| Crystal | Space group | Case | Functional | Remark | Result |
|---|---|---|---|---|---|
| amorphous InZnO_x (In/Zn = 1/2) | - | O atom (bonded to 3 In and 1 Zn; 3.19 Å from the defect) at interstitial H (charge -1; as a hydroxyl; nearest metals In at 2.5 Å, In at 2.6 Å, In at 2.8 Å, In at 2.9 Å and In at 3.3 Å) | HSE06 on r2SCAN geometries | such values missed their lab check; a learned potential made the glass; metals trap two of the electrons, and in HSE06 such forms are almost never as stable as charge +1; includes a lasting rearrangement of the glass | oxygen-17 quadrupolar coupling C_Q -2.94 MHz |
| Al2O3 on GaN(0001) | - | O atom (bonded to 2 Al at 1.85 to 1.90 Å and 1 Ga at 1.92 Å; 4.5 Å from the defect's centre; 0.8 Å into the amorphous Al2O3 from the interface at the Ga face (0001) of GaN) at an N vacancy (charge +1; 1.5 Å into the GaN from the interface at the Ga face (0001) of GaN) in a stack | r2SCAN ΔSCF on HSE06 geometries | atoms' shifts narrowly missed their lab check; one small model of the interface; the glass has partly ordered; includes a wider rearrangement of the stack; atoms move off their sites | O 1s BE shift vs. the same atom without the defect 0.09 eV |
| amorphous In-Zn oxide (In:Zn = 1:3) | - | O atom (bonded to 1 In and 3 Zn; to 3 Zn without the defect; 2.45 Å from the defect) at interstitial H (charge -1; as H on metal; nearest metals Zn at 1.6 Å, Zn at 1.7 Å, Zn at 2.8 Å, Zn at 3.1 Å and Zn at 3.2 Å) | LAK on r2SCAN geometries | such values missed their lab check; a learned potential made the glass; usually not the lowest form at this charge; includes a lasting rearrangement of the glass | oxygen-17 quadrupolar coupling C_Q 2.31 MHz |
| amorphous Si4O5N2 | - | reaction Si-N + H2 → Si-H + H-N of one molecule with one Si-N bond, at one 1.71 Å bond picked as typical, with the attacked Si bonded to 1 O and 3 N, and the leaving N to 3 Si at angles of 113° and 119° to the bond | rev-vdW-DF2 on r2SCAN+rVV10 geometries | not checked against measurements; a learned potential made the glass | E(pre-reaction complex) − E(empty glass) − E(free molecule) -0.05 eV |
| ZrSiO₄ | I4₁/amd | O vacancy defect (VO), M_tot = 0 μ_B at q = +2, M_tot = 1 μ_B at q = +1 | hybrid DFT (HSE06) | one charge is never the lowest (negative U); one vibration describes it poorly; such values missed their lab check | mean number of phonons emitted (Huang–Rhys factor) on relaxing in charge state +2 from the charge +1 geometry 35; effective phonon energy ħΩ in charge state +2, along the +2/+1 configuration coordinate 74 meV; mean number of phonons emitted (Huang–Rhys factor) on relaxing in charge state +1 from the charge +2 geometry 34; effective phonon energy ħΩ in charge state +1, along the +2/+1 configuration coordinate 45 meV; emission linewidth at 0 K for hole capture by the +1 charge state 0.57 eV |
| fcc Cu symmetric tilt Σ5 (310)/[001] GB with Nb solute | - | solute concentration at the boundary of 1 atom/0.81 nm² | RPBE | only its sign in r2SCAN was checked against measurements | Rice-Wang ΔW_sep per solute, no solute migration to a better surface site after cleavage (< 0 embrittling) 1.60 eV |
| gaseous Te(tBu)Cl | - | name: (tert-butyl)chlorotellurium | ωB97M-V without VV10//ωB97X-D3(BJ) | not checked against measurements | orientationally averaged static electronic polarizability 15.8 Å^3 |
| non-crystalline Al₂O₃ layer over a non-crystalline InGa₃Zn₂O₈ underlayer | - | O atom (bonded to 3 Al at 1.78 to 1.95 Å and 1 Zn at 2.01 Å; 1.1 Å into the amorphous Al2O3 from the interface) in a stack | r2SCAN ΔSCF on HSE06 geometries | atoms' shifts narrowly missed their lab check; one small model of the interface | O 1s BE shift (reference: mean peak position inside the amorphous Al₂O₃ film) 0.44 eV |
| a-Ga₂O₃ | - | O atom (neighbours Ga at 1.79 Å (which has 4 O), Ga at 1.82 Å (5 O)), undefected host, quenched structure no. 6 | HSE06 ΔSCF on r2SCAN geometries | not checked against measurements; a learned potential made the glass | oxygen 1s core-level binding energy minus its mean value in the film without defects -0.84 eV |
| Nb(110) surface carrying 3.3 adsorbed iodine atoms per nm², with no termination before adsorption | - | removal of one surface atom as Nb(g), cell area 0.92 nm² | rev-vdW-DF2//r2SCAN+rVV10 | not checked against measurements; an upper bound | removal energy of the most easily removed site found, with surface species providing any ligands 8.47 eV |
| clean Mo(110) | - | band of the antisymmetric N-H stretch of NH2 bonded to Mo and N (one mode per cell) at the reacting site after the step N2H4 → NHNH2* + H* (N2H4 dissociates at a bond to H), simulation cell of 1.1 nm² | DFT (PBEsol) | not checked against measurements; the product may have lower forms | IIR per cell (E ⊥ surface) 0.0 km/mol |
| InAl₃As₄ | P4̄3m | substitutional Ir on the In site (IrIn), chemically ordered alloy | DD-RSH-CAM | - | luminescence band width at 300 K for capture of an electron by the defect with charge 0 0.28 eV |
| F diffusion along the Σ9 (114)[1-10] symmetric tilt grain boundary in bcc W | - | - | DFT (PBEsol) | the same calculation in r2SCAN missed its lab check | relative stability of substitutional F (energy above the lowest-energy F state there) 1.04 eV; energy difference between interstitial F and the most stable state of F there 0.00 eV |
| ZB GaN containing 12.5% beryllium and 12.5% titanium (cation basis) | - | 0 GPa, Ga₃₆Be₆Ti₆N₄₈ quasirandom supercell, single configuration | HSE06 on r2SCAN+rVV10 geometries | this method missed its lab check | calculated band gap Eg (counting any defect levels) 3.3 eV |
| wurtzite AlN | P63mc | Be on Al's site next to a vacancy of N, charge +1, spin 1/2, about Cs symmetry, nucleus: Al with 3 N at 1.84 to 1.85 Å, with the most spin, mean of 2 alike | DD-PBE0 on HSE06 geometries | the isotropic part lacks core polarization | isotropic component of the aluminum-27 hyperfine interaction 90.9 MHz; ²⁷Al anisotropic hyperfine constant b (A∥ = a + 2b) 15.6 MHz |
| a-Al₂O₃ between two Mo(110) contacts (6.2 extra O/nm²) | - | Mo atom (bonded to 1 O at 2.19 Å, 9 Mo at 2.61 to 3.12 Å and 1 Y at 3.46 Å; bonded to the added Y; in the electrode's outer plane) at Y on Al's site (2.4 Å into the amorphous Al2O3 from the electrode's outer plane) in a stack | r2SCAN ΔSCF | atoms' shifts narrowly missed their lab check; one small model of the interface; the stack has a lower, rebuilt form | Mo 3d BE shift vs. the same atom without the defect -0.11 eV |
| clean (001)-oriented monoclinic HfO₂ surface | - | F atom (bonded to W; one of 2 alike) of intact adsorbed WF6, areal coverage of 0.95 per square nanometer | r2SCAN ΔSCF on r2SCAN+rVV10 geometries | not checked against measurements; the surface is metastable, as it has a lower form; at best metastable, as a reacted form is lower; a bond of the surface opens | initial-state component of the F 1s binding energy shift with respect to F bound to W in gaseous WF₆ -0.05 eV |
| 2H-WS2 | P63/mmc | C on S's site, 2H polytype, at the measured lattice, charge -2, C3v symmetry | DFT (PBEsol) | - | average distance between the defect C atom and 3 neighboring W atoms 2.030 Å |
| reaction SiCl4* → SiCl3* + Cl* on Si-terminated tetragonal MoSi2(112) precovered with 3.6 (Cp) per nm² | - | A = 1.65 nm² | harmonic transition-state theory on rev-vdW-DF2 | this method missed its lab check on clean surfaces' barriers; the barrier may be too high, as the path starts above the reactants' lowest state; the layer rearranges into a higher form than its reference, and a lower one may exist; the search may have missed a lower arrangement of the layer; the saddle is mainly another motion than the bond's breaking; may be too fast, as any rise to the separated fragments isn't counted | log10 kf(200 °C) in s⁻¹ -17.1; log10 kf(300 °C) in s⁻¹ -12.1; log10 kf(400 °C) in s⁻¹ -8.5; base-10 logarithm of the reaction probability per incident gas molecule at 300 °C, if not blocked by the layer -24.9 |
| B-doped silica glass with B/Si = 4/15 (simulated as Si₃₀B₈O₇₂) | - | one NH3 molecule, at one cell's bottleneck, in a ring of 7 Si, 1 B and 8 O atoms, centred 1.77 Å from the nearest atom of the undisturbed glass, closest contact H to O 2.14 Å | rev-vdW-DF2 on r2SCAN+rVV10 geometries | not checked against measurements; the glass is a bond-switching model; a lower path may be missing | gas permeation barrier, taken as the maximum insertion energy along the easiest path through the glass with respect to the free gas 0.47 eV; activation energy for diffusion, from the most stable site to the top of the easiest path through the glass 1.67 eV |
| α-cristobalite SiO2(101) with 4.9 single silanols per nm² | - | band of the O-H stretch of weakly hydrogen-bonded OH bonded to Si and Zn (one mode per cell) at the reacting site before the step Zn-O-H* + HfCl4 → Zn-O-HfCl3* + HCl (earlier: ZnMe2 binds at O-H and loses Me as CH4, then H2O replaces the grafted group's Me with OH, releasing CH4), 1.6 nm² cell | rev-vdW-DF2 | not checked against measurements | IIR per cell (E ⊥ surface) 0.3 km/mol |
| Co(0001) with a terrace F coverage of 10.7 nm⁻² | - | etch step *CoF + *F → CoF2(g) (the Co is an adatom, and takes F from the terrace), cell area 0.84 nm² | rev-vdW-DF2//r2SCAN+rVV10 | not checked against measurements; no saddle was found; the open-shell product is less sure | effective barrier including desorption, defined as the largest rise from any state to a later state 1.65 eV |
| clean GaAs(001)-β2(2×4) | - | reaction Sb(CH3)3(g) → Sb(CH3)2* + CH3* (dissociative adsorption; Sb(CH3)2 goes to the As atom and CH3 to the Ga atom) at a threefold atom at the trench's edge and the dimer atom that it bears (bare Ga and bare As), surface supercell of 2.55 nm² | r2SCAN+rVV10 | not checked against measurements | ΔE_ads before reaction (negative if bound) -1.21 eV; energy of the product relative to the separated reactants -1.42 eV |
| single Hf atom adsorbed at the B step edge (triangular microfacet) of Ir(111) | - | - | r2SCAN+rVV10 | the program warned about an electronic state | step-foot site energy referenced to the terrace -1.037 eV |